Computed values

AuPtBa2As2 [P-6m2] / r²SCAN+rVV10 / Ba 5d projected DOS at the Fermi level (states/eV per Ba atom) 0.13 / Pt 5d projected DOS at the Fermi level (states/eV per Pt atom) 0.38 / Au 5d projected DOS at the Fermi level (states/eV per Au atom) 0.072 / As 4s projected DOS at the Fermi level (states/eV per As atom) 0.018 / As 4p projected DOS at the Fermi level (states/eV per As atom) 0.35
Ga2Cu6Ca3 [Im-3m] / r2SCAN / Ca 3d projected DOS at the Fermi level (states/eV per Ca atom) 0.59 / Cu 3d projected DOS at the Fermi level (states/eV per Cu atom) 0.14 / Ga 4s projected DOS at the Fermi level (states/eV per Ga atom) 0.033 / Ga 4p projected DOS at the Fermi level (states/eV per Ga atom) 1.16
VCrGeC [P-3m1] / r2SCAN / V 3d projected DOS at the Fermi level (states/eV per V atom) 1.09 / Cr 3d projected DOS at the Fermi level (states/eV per Cr atom) 0.62 / Ge 4s projected DOS at the Fermi level (states/eV per Ge atom) 0.021 / Ge 4p projected DOS at the Fermi level (states/eV per Ge atom) 0.23 / C 2p projected DOS at the Fermi level (states/eV per C atom) 0.058
InAuPt4 [P21/m] / r2SCAN / Pt 5d projected DOS at the Fermi level (states/eV per Pt atom) 0.73 / Au 5d projected DOS at the Fermi level (states/eV per Au atom) 0.13 / In 5s projected DOS at the Fermi level (states/eV per In atom) 0.11 / In 5p projected DOS at the Fermi level (states/eV per In atom) 0.16
YAu4ZnAl2 [R-3m] / r2SCAN / Y 4d projected DOS at the Fermi level (states/eV per Y atom) 0.72 / Au 5d projected DOS at the Fermi level (states/eV per Au atom) 0.080 / Zn 3d projected DOS at the Fermi level (states/eV per Zn atom) 0.007 / Al 3p projected DOS at the Fermi level (states/eV per Al atom) 0.42
Sr3Pd5Al6 [Pmmn] / r2SCAN / Sr 4d projected DOS at the Fermi level (states/eV per Sr atom) 0.41 / Pd 4d projected DOS at the Fermi level (states/eV per Pd atom) 0.21 / Al 3p projected DOS at the Fermi level (states/eV per Al atom) 0.58
Al2La3Ge4 [C2/m] / r2SCAN / La 5d projected DOS at the Fermi level (states/eV per La atom) 0.58 / La 4f projected DOS at the Fermi level (states/eV per La atom) 0.12 / Al 3p projected DOS at the Fermi level (states/eV per Al atom) 0.23 / Ge 4s projected DOS at the Fermi level (states/eV per Ge atom) 0.073 / Ge 4p projected DOS at the Fermi level (states/eV per Ge atom) 0.21
ZrSc [C2/m] / r2SCAN / Sc 3d projected DOS at the Fermi level (states/eV per Sc atom) 1.16 / Zr 4d projected DOS at the Fermi level (states/eV per Zr atom) 0.91
Al7Co6Pr7 [P4/mbm] / r2SCAN / Pr 5d projected DOS at the Fermi level (states/eV per Pr atom) 0.46 / Co 3d projected DOS at the Fermi level (states/eV per Co atom) 0.51 / Al 3p projected DOS at the Fermi level (states/eV per Al atom) 0.23
Mn2Co [C2/m] / r2SCAN / Mn 3d projected DOS at the Fermi level (states/eV per Mn atom) 0.48 / Co 3d projected DOS at the Fermi level (states/eV per Co atom) 0.36
WNiB [Pnma] / r2SCAN / W 5d projected DOS at the Fermi level (states/eV per W atom) 0.66 / Ni 3d projected DOS at the Fermi level (states/eV per Ni atom) 0.75 / B 2p projected DOS at the Fermi level (states/eV per B atom) 0.19
WPaLi2O6 [P-1] / r2SCAN / Pa 6d projected DOS at the Fermi level (states/eV per Pa atom) 0.018 / Pa 5f projected DOS at the Fermi level (states/eV per Pa atom) 0.15 / W 5d projected DOS at the Fermi level (states/eV per W atom) 0.27 / O 2p projected DOS at the Fermi level (states/eV per O atom) 0.014
Pd5FeTe [P4/mmm] / r2SCAN / Fe 3d projected DOS at the Fermi level (states/eV per Fe atom) 1.17 / Pd 4d projected DOS at the Fermi level (states/eV per Pd atom) 0.32 / Te 5s projected DOS at the Fermi level (states/eV per Te atom) 0.073 / Te 5p projected DOS at the Fermi level (states/eV per Te atom) 0.51
AlCuY [Pnma] / r2SCAN / Y 4d projected DOS at the Fermi level (states/eV per Y atom) 0.95 / Cu 3d projected DOS at the Fermi level (states/eV per Cu atom) 0.13 / Al 3p projected DOS at the Fermi level (states/eV per Al atom) 0.57
SnPd7P2Te2 [I4/mmm] / r2SCAN / Pd 4d projected DOS at the Fermi level (states/eV per Pd atom) 0.21 / Sn 5s projected DOS at the Fermi level (states/eV per Sn atom) 0.012 / Sn 5p projected DOS at the Fermi level (states/eV per Sn atom) 0.38 / P 3p projected DOS at the Fermi level (states/eV per P atom) 0.33 / Te 5s projected DOS at the Fermi level (states/eV per Te atom) 0.015 / Te 5p projected DOS at the Fermi level (states/eV per Te atom) 0.44
Al4Rh5Mg [P4/mmm] / r2SCAN / Rh 4d projected DOS at the Fermi level (states/eV per Rh atom) 0.18 / Al 3p projected DOS at the Fermi level (states/eV per Al atom) 0.090
Mg8Cu2Zn [Immm] / r2SCAN / Cu 3d projected DOS at the Fermi level (states/eV per Cu atom) 0.034 / Zn 3d projected DOS at the Fermi level (states/eV per Zn atom) 0.003
SnGa2Pd8 [C2/m] / r2SCAN / Pd 4d projected DOS at the Fermi level (states/eV per Pd atom) 0.27 / Ga 4s projected DOS at the Fermi level (states/eV per Ga atom) 0.091 / Ga 4p projected DOS at the Fermi level (states/eV per Ga atom) 0.31 / Sn 5s projected DOS at the Fermi level (states/eV per Sn atom) 0.086 / Sn 5p projected DOS at the Fermi level (states/eV per Sn atom) 0.38
V2PtN [R-3m] / r2SCAN / V 3d projected DOS at the Fermi level (states/eV per V atom) 0.86 / Pt 5d projected DOS at the Fermi level (states/eV per Pt atom) 0.54 / N 2p projected DOS at the Fermi level (states/eV per N atom) 0.069
La3Ga3Si [Imm2] / r2SCAN / La 5d projected DOS at the Fermi level (states/eV per La atom) 0.97 / La 4f projected DOS at the Fermi level (states/eV per La atom) 0.069 / Ga 4s projected DOS at the Fermi level (states/eV per Ga atom) 0.012 / Ga 4p projected DOS at the Fermi level (states/eV per Ga atom) 0.29 / Si 3p projected DOS at the Fermi level (states/eV per Si atom) 0.13
ordered Sr0.5Ca0.5Ni4Sn2 [I422] / r2SCAN / Sr 4d projected DOS at the Fermi level (states/eV per Sr atom) 0.39 / Ca 3d projected DOS at the Fermi level (states/eV per Ca atom) 0.30 / Ni 3d projected DOS at the Fermi level (states/eV per Ni atom) 0.67 / Sn 5s projected DOS at the Fermi level (states/eV per Sn atom) 0.051 / Sn 5p projected DOS at the Fermi level (states/eV per Sn atom) 0.42
AgCaO2 [Cmmm] / r2SCAN / Ag 4d projected DOS at the Fermi level (states/eV per Ag atom) 0.28 / Ca 3d projected DOS at the Fermi level (states/eV per Ca atom) 0.012 / O 2p projected DOS at the Fermi level (states/eV per O atom) 0.22
InZn3Pt4Ba2 [P-4m2] / r2SCAN / Ba 5d projected DOS at the Fermi level (states/eV per Ba atom) 0.44 / Pt 5d projected DOS at the Fermi level (states/eV per Pt atom) 0.21 / Zn 3d projected DOS at the Fermi level (states/eV per Zn atom) 0.007 / In 5s projected DOS at the Fermi level (states/eV per In atom) 0.082 / In 5p projected DOS at the Fermi level (states/eV per In atom) 0.69
Mn2NbAl [P4/mmm] / r2SCAN / Mn 3d projected DOS at the Fermi level (states/eV per Mn atom) 0.55 / Nb 4d projected DOS at the Fermi level (states/eV per Nb atom) 0.51 / Al 3p projected DOS at the Fermi level (states/eV per Al atom) 0.19